| Crystal | Case | Theory | Remark | Initial-state Ga 1s binding-energy shift (relative to its element's mean in the defect-free film) [eV] | Initial-state Ga 1s binding-energy shift (relative to the same atom without the defect) [eV] |
|---|---|---|---|---|---|
| glassy InGaZnO4 | Ga atom (bonded to 4 O; 3.58 Å from the defect) at an O vacancy holding one H (charge +1; as H on metal; the missing O was bonded to 3 In and 1 Ga; nearest metals In at 2.2 Å, Ga at 2.3 Å, In at 2.3 Å, In at 2.7 Å and Ga at 3.6 Å) | r2SCAN meta-GGA | not checked against measurements; a learned potential made the glass; without the cell's charged background, about 0.2 eV higher per unit of positive charge; with the core hole its sign may differ | 0.14 | 0.07 |